formula & space group & theory & result \\
\hline
TcZnCu2O6 & P-1 & DFT (r2SCAN) & mass density 5.62 g/cc; energy above the convex hull of competing phases 76 meV atom⁻¹; cohesive energy E$_{c}$ 4.43 eV/atom; DOS at the Fermi level 0.16 per eV per atom \\
Cl$_{8}$ThU & #82 & r2SCAN+U & cell volume per atom 26.7 Å^3/atom \\
Na2Al2Ti3O9 & P-3m1 & DFT (r2SCAN) & mass density 3.27 g/cc; energy above the convex hull of competing phases 63 meV atom⁻¹; cohesive energy E$_{c}$ 6.04 eV/atom \\
CsTlF3 & Fm-3m & G0W0@r2SCAN (with r2SCAN's spin-orbit coupling added) & smallest direct bandgap in single-shot GW (G₀W₀) with spin–orbit effects 5.37 eV; calculated direct QP gap minus fundamental QP gap (G_0W_0, SOC included) 0.63 eV \\